| Compound | Case | Theory | Remark | ¹⁷O QCC (C_Q) [MHz] | Electric field gradient asymmetry parameter |
|---|---|---|---|---|---|
| melt-quenched amorphous InGaZnO₄ (quench rate 3 K/ps) | O atom (bonded to 2 Ga and 2 Zn; 2.30 Å from the defect) at an O vacancy holding one H (charge +1; as H on metal; the missing O was bonded to 1 Ga and 2 Zn; nearest metals Ga at 1.5 Å, Zn at 2.0 Å, Zn at 2.6 Å, Ga at 2.9 Å and Ga at 2.9 Å) | r2SCAN | such values missed their lab check; a learned potential made the glass; includes a lasting rearrangement of the glass | 3.35 | 0.84 |